Simulation summary

Zr₇Ag (space group Fm3̄m)
functional: r²SCAN
volume: 22.4 Å3/atom